| formula | space group | case | method | result |
|---|---|---|---|---|
| MnSc2S4 | Fd-3m | (100) surface | r2SCAN | ionization energy 5.97 eV |
| monoclinic Al3 Ga1 Te6 | Pm, no. 6 | - | r2SCAN | density 4.66 g/cm³; energy above competing phases 16 meV/atom; cohesive energy 3.23 eV/atom |
| Si3H4 | P21/m | - | HSE06 | theoretical band gap 3.17 eV |
| orthorhombic caesium telluride (Cs$_2$Te) | Pnma, no. 62 | (102) slab | r2SCAN+rVV10 | surface energy 0.28 J/m2 |